Calculated properties

Task: estimate the DFT-r2SCAN result for an O atom (bonded to 2 In and 1 Ga; 3.75 Å from the defect) at an O vacancy (charge 0; the missing O was bonded to 1 In, 1 Ga and 2 Zn; nearest metals Ga at 1.7 Å, Zn at 1.7 Å, In at 2.6 Å, Zn at 2.8 Å and Ga at 3.7 Å) in a-InGaZnO4 (cooling rate 3 K/ps) (remark: such values missed their lab check; a learned potential made the glass; the sign means little, as η is near 1).
Answer: ¹⁷O quadrupole coupling constant (C_Q) -2.98 MHz and ηQ 0.95